Simulation summary

1. (102) Ba2SnSb3 surface (Pnma): r2SCAN+rVV10 specific surface energy 0.50 J/m2
2. LaSiO3F (P-62c): PBEsol, at the ground state's structure predicted Ce³⁺ 5d level position below the host CBM 0.59 eV
3. LiMo3O8 (C2/m): r²SCAN ΔEf -2.09 eV per atom
4. half-Heusler MgCuSb (F-43m): r²SCAN theoretical band gap 0.00 eV
5. LiAlS2 (I-42d): r²SCAN B0 49 GPa
6. sapphire (Al2O3), Cu-on-Al substitution: r2SCAN, against HSE06's band edges EC − ED 7.05 eV, acceptor ionization energy 3.21 eV, energy separation between the deepest defect level and the nearest band edge 3.21 eV, photon energy ħω_max at the maximum of the defect emission band 3.82 eV, classical capture barrier 3.43 eV
7. Pb4TiO10 (P-1): HSE06 net magnetization 0.00 μB/atom
8. Hg2As3Br (C2/c): r²SCAN net magnetization 0.00 μB/atom
9. K2ZnSnTe4 (I-42m): r2SCAN+rVV10 shear modulus of elasticity 14 GPa, Young's modulus E 35 GPa
10. ordered CdTe0.25Se0.75 (Pmm2), Ag-on-Cd substitution: the study of a defect (r2SCAN+rVV10, along one configuration coordinate) FWHM of the defect emission band at room temperature 0.21 eV, defect electron-phonon coupling strength (Huang-Rhys S) 9.3
11. ZnMnS2 (P3m1): HSE06 theoretical band gap 3.33 eV
12. Lu2RhTl (P4/mmm): r2SCAN+rVV10 net magnetization 0.00 μB/atom
13. Ga4SnO8 (C2/m), Al interstitial: the study of a defect (r2SCAN, against HSE06's band edges) formation energy of the defect with the Fermi level at mid-gap, under growth conditions that favour it 0.02 eV, interstitial formation energy at mid-gap (elemental reference) -4.05 eV
14. Sc2TiO5 (Cmc2_1): derived from HSE06, and from the study of self-trapping (r2SCAN, with the carrier's self-interaction removed), with any spin-orbit correction theoretical band gap (including any spin-orbit correction) minus the self-trapped hole level depth 2.99 eV
15. Ca4Zr3TiO12 (P-1): r²SCAN electron self-trapping energy 0.43 eV, energy of the self-trapped electron level below the conduction band edge 1.28 eV, energy gain from electron self-localization on a metal or metalloid atom 0.43 eV
16. SrAuSn3 (I4mm), (110) surface: r²SCAN workfunction 3.71 eV
17. Ag8Hg3Sn4WSe16 (P1): r2SCAN+rVV10 ΔEf -0.20 eV per atom
18. Zr3GaC2 (P6_3/mmc), isolated W solute atom: r²SCAN enthalpy of dissolution per W atom 0.41 eV, ΔH_sol(W) at saturation 0.41 eV, ΔV per W atom -9.1 Å3
19. Sc6Al2N (Fm-3m): r²SCAN ΔEf -0.75 eV per atom
20. LiNi3O4 (P-1): r²SCAN (remark: the magnetic order is undecided) net magnetization 0.12 μB/atom
21. Hf3ZrO (R3): r²SCAN shear modulus of elasticity 79 GPa, Young's modulus E 200 GPa
22. Co2Al3 (P-3m1): r²SCAN ΔEf -0.35 eV per atom
23. ordered NbW2.5Mo2.5 (C2/m): r²SCAN net magnetization 0.00 μB/atom
24. wurtzite-stannite Ag2HgSnSe4: r2SCAN+rVV10 theoretical density 6.40 g/cm3, formation energy ΔEcp relative to the most competing phases 14 meV atom⁻¹, crystal binding energy relative to isolated atoms 2.93 eV per atom [observed: density = 6.523 g/cm³ (orthorhombic, calculated from X-ray data)]
25. Sc8ZrN6 (R-3): r2SCAN+rVV10 ΔEf -1.79 eV per atom
26. MgCd5 (P-62m): r²SCAN theoretical density 7.59 g/cm3, formation energy ΔEcp relative to the most competing phases 7 meV atom⁻¹, crystal binding energy relative to isolated atoms 1.21 eV per atom, density of states at the Fermi level 0.25 per eV per atom
27. ordered Hf0.5Zr4.5In (P4/mmm): r2SCAN+rVV10 theoretical density 7.59 g/cm3, formation energy ΔEcp relative to the most competing phases 32 meV atom⁻¹, crystal binding energy relative to isolated atoms 5.67 eV per atom, density of states at the Fermi level 0.86 per eV per atom
28. (111) ZrGa3 surface (Pm-3m): r2SCAN+rVV10 specific surface energy 0.86 J/m2
29. Th5Ge4As (I4/m): r2SCAN+rVV10 particle elongation (Gibbs–Wulff construction) 1, particle flatness (Wulff model) 1, mean surface energy of the equilibrium morphology 1.10 J/m2, formation energy E_f of 5 nm NPs -0.777 eV per atom, sphericity of the equilibrium crystal shape 0.81
30. OsGa15Bi8P8 (C2): r2SCAN+rVV10 net magnetization 0.00 μB/atom
31. ZnTi3N2 (P63/mmc): r²SCAN ΔEf -1.41 eV per atom
32. Li16MnFe8B7O32 (C2): HSE06 (remark: the magnetic order is undecided) largest atomic magnetic moment 3.80 Bohr magnetons, spontaneous magnetization 0.11 T, ferromagnetic stabilization energy relative to the lowest competing magnetic order -59 meV per magnetic atom